1. Hf0.5Zr0.5O2:La,Ta (6.25 and 6.25 cat%, respectively) in the monoclinic P21/c phase, clamped to the polar phase's (001) plane at +2% biaxial strain, in its own lowest orientation, one quasi-random Hf14Zr14La2Ta2O64 cell: PBEsol (remark: not checked against measurements) minimum pseudocubic lattice parameter 5.161 Å, intermediate-length cell edge in the pseudocubic setting 5.173 Å, longest pseudocubic axis 5.368 Å
2. ZrO2 in the polar orthorhombic Pca2_1 phase, clamped to the polar phase's (011) plane at -2% biaxial strain, in its own lowest orientation: r2SCAN+rVV10 (remark: not checked against measurements) minimum pseudocubic lattice parameter 5.068 Å, intermediate-length cell edge in the pseudocubic setting 5.072 Å, longest pseudocubic axis 5.165 Å
3. polar orthorhombic (Pca21) HfO2 with La on 6.25% of the cation sites and compensating vacancies on 1.56% of the O sites, clamped to the polar phase's (111) plane at +2% biaxial strain, in its own lowest orientation, one quasi-random Hf30La2O63 cell: r2SCAN+rVV10 (remark: not checked against measurements) minimum pseudocubic lattice parameter 5.088 Å, intermediate-length cell edge in the pseudocubic setting 5.122 Å, longest pseudocubic axis 5.308 Å
4. monoclinic (P21/c) Hf0.5Zr0.5O2 with S on 1.56% of the anion sites, stress-free, one quasi-random Hf16Zr16O63S cell: r2SCAN (remark: not checked against measurements) minimum pseudocubic lattice parameter 5.140 Å, intermediate-length cell edge in the pseudocubic setting 5.240 Å, longest pseudocubic axis 5.282 Å
5. N-substituted t-phase ZrO2 (space group P42/nmc), 3.12% of anion sites N, 1.56% of O sites vacant for charge compensation, clamped to the polar phase's (111) plane at +2% biaxial strain, in its own lowest orientation, Zr32O61N2 cell: LDA (remark: not checked against measurements; the tetragonal cell is distorted, and is tetragonal only on average) minimum pseudocubic lattice parameter 5.070 Å, intermediate-length cell edge in the pseudocubic setting 5.090 Å, longest pseudocubic axis 5.153 Å
6. t-phase ZrO2 (P42/nmc) with 12.5% Tb (cation-site basis) and 3.12% compensating O vacancies (O-site basis), stress-free, one quasi-random Zr28Tb4O62 cell: r2SCAN (remark: not checked against measurements; the tetragonal cell is distorted, and is tetragonal only on average) minimum pseudocubic lattice parameter 5.148 Å, intermediate-length cell edge in the pseudocubic setting 5.149 Å, longest pseudocubic axis 5.181 Å
7. (Si, Ce):HfO2, antipolar orthorhombic Pbca, Si/(all cations) = 3.12%, Ce/(all cations) = 3.12%, stress-free, one quasi-random Hf30SiCeO64 cell: r2SCAN+rVV10 (remark: not checked against measurements) minimum pseudocubic lattice parameter 4.996 Å, intermediate-length cell edge in the pseudocubic setting 5.060 Å, longest pseudocubic axis 5.213 Å
8. polar orthorhombic Hf0.5Zr0.5O2 (No. 29) with 3.12% of the anions replaced by N and 1.56% of the O sites vacant to balance charge, clamped to the polar phase's (001) plane at -2% biaxial strain, in its own lowest orientation, one quasi-random Hf16Zr16O61N2 cell: PBEsol (remark: not checked against measurements) minimum pseudocubic lattice parameter 4.935 Å, intermediate-length cell edge in the pseudocubic setting 5.134 Å, longest pseudocubic axis 5.263 Å